According to r²SCAN+D3(BJ)-ATM, rhombohedral BaBiCaO6Sb (R3) has an atomic volume of 14.8 Å³/atom.